First-principles data

Crystal; Space group; System; Theory; Remark; Result
double perovskite InOsCa2O6; -; Al(In), on 1 of 4 sublattice sites; PBEsol; "not the ground state; doubtful: two programs disagree under PBEsol"; total magnetic moment per cell 11.99 μ_B
Hf3Rh2Co; P4/mmm; Ir substituting for Rh, 12.5% Ir; MS-B86bl; doubtful; total magnetic moment per cell 5.548 μ_B
PtFeHf2Sb2; No. 122; Fe(Sb)^{×}, cell size N_atoms = 24; r2SCAN; doubtful; "total magnetic moment per cell 3.001 μ_B; largest local magnetic moment (spin contribution) 3.278 μ_B"
TaLaSr2O6; No. 14; Ba(La), on 1 of 4 sublattice sites; PBEsol; -; "total magnetic moment per cell 1 μ_B; largest local magnetic moment (spin contribution) 0.122 μ_B"
palmierite-type V2Sr3O8; -; Na(Sr) (10-fold site), on 1 of 6 sublattice sites; r2SCAN; -; "total magnetic moment per cell 1 μ_B; largest local magnetic moment (spin contribution) 0.162 μ_B"
tetragonal WO3; P4/ncc; Ru substituting for W, 1 in 8; r2SCAN; doubtful: the moment doesn't fit the electron count, so bands are partly filled on this k-mesh; "total magnetic moment per cell 1.778 μ_B; largest local magnetic moment (spin contribution) 0.788 μ_B"
CuAu-ordered CuInS2; P-4m2; Se substituting for In, 1 in 8; PBEsol; -; "total magnetic moment per cell 0.968 μ_B; largest local magnetic moment (spin contribution) 0.166 μ_B"
Zn2HgMg3Te6; No. 156; Tl(Hg), on 1 of 4 sublattice sites; mBEEF; doubtful: the moment doesn't fit the electron count, so bands are partly filled on this k-mesh; "total magnetic moment per cell 0.556 μ_B; largest local magnetic moment (spin contribution) 0.103 μ_B"
BiYMg2O6; No. 146; W(Bi), on 1 of 4 sublattice sites; HLE17; -; "total magnetic moment per cell 0.920 μ_B; largest local magnetic moment (spin contribution) 0.056 μ_B"
KCrC4H4O10; No. 12; F(i)^{×}, cell size N_atoms = 40; MGGAC; -; "total magnetic moment per cell 5.008 μ_B; largest local magnetic moment (spin contribution) 2.865 μ_B"
KNbO3; P4mm; Co substituting for Nb, 25% Co; HSE06; -; "total magnetic moment per cell 2 μ_B; largest local magnetic moment (spin contribution) 1.256 μ_B"
ordered Hf0.75Ti0.25S1.75Se0.25; No. 8; V(S)^{×} (site 3 of 7), cell size N_atoms = 36; mTASK; -; "total magnetic moment per cell 2 μ_B; largest local magnetic moment (spin contribution) 0.834 μ_B"
wurtzite-stannite Cu2MgSiS4; -; Cr(Si), on 1 of 4 sublattice sites; PBEsol+SOC; -; "total magnetic moment per cell 1.998 μ_B; largest local magnetic moment (spin contribution) 2.078 μ_B; largest magnitude of the atomic orbital moment μL 0.027 μ_B"
ordered In0.5Al0.5Sb; No. 160; Ge(Al) (site 2 of 2), on 1 of 8 sublattice sites; r2SCAN; doubtful; "total magnetic moment per cell 0.333 μ_B; largest local magnetic moment (spin contribution) 0.050 μ_B"
VSrSi2O7; No. 11; In(V), on 1 of 4 sublattice sites; PBEsol; doubtful: it relaxed to a cell whose proportions differ from the given one's by over 8%; "total magnetic moment per cell 2 μ_B; largest local magnetic moment (spin contribution) 0.511 μ_B"
ScK2CsP2O8; No. 164; P(i)^{×}, cell size N_atoms = 28; PBEsol; -; "total magnetic moment per cell 1 μ_B; largest local magnetic moment (spin contribution) 0.168 μ_B"
wolframite-type VInO4; No. 13; W(V), on 1 of 4 sublattice sites; PBEsol+SOC; -; "total magnetic moment per cell 0.996 μ_B; largest local magnetic moment (spin contribution) 0.365 μ_B; largest magnitude of the atomic orbital moment μL 0.009 μ_B"
ordered Mg0.4Cd0.6S0.8Se0.2; No. 44; P(S) (site 2 of 4), on 1 of 20 sublattice sites; vdW-DF-cx; -; "total magnetic moment per cell 1 μ_B; largest local magnetic moment (spin contribution) 0.456 μ_B"
ordered In0.25Ga0.25Al0.5N; No. 121; V(In)^{×}, cell size N_atoms = 40; PBEsol; -; "total magnetic moment per cell 3 μ_B; largest local magnetic moment (spin contribution) 0.481 μ_B"
ordered In0.125Ga0.5Al0.375N; No. 8; V(Al)^{×} (site 2 of 3), cell size N_atoms = 32; PBEsol; doubtful: the moment doesn't fit the electron count, so bands are partly filled on this k-mesh; "total magnetic moment per cell 2.5 μ_B; largest local magnetic moment (spin contribution) 0.498 μ_B"
OsLi4H6; No. 167; V(Os)^{×}, cell size N_atoms = 44; LAK; -; "total magnetic moment per cell 2 μ_B; largest local magnetic moment (spin contribution) 0.841 μ_B"
ScGeSb3Te7; P3m1; Zn substituting for Sb (site 3 of 3), 1 in 9; r2SCAN; doubtful: the moment doesn't fit the electron count, so bands are partly filled on this k-mesh; "total magnetic moment per cell 0.556 μ_B; largest local magnetic moment (spin contribution) 0.100 μ_B"
BiPbO2Cl; No. 11; Ge(Bi), on 1 of 8 sublattice sites; r2SCAN+rVV10; -; "total magnetic moment per cell 1 μ_B; largest local magnetic moment (spin contribution) 0.185 μ_B"
LiNbO3-type TiZnO3; -; P(O), on 1 of 24 sublattice sites; PBEsol+U; -; "total magnetic moment per cell 1 μ_B; largest local magnetic moment (spin contribution) 0.311 μ_B"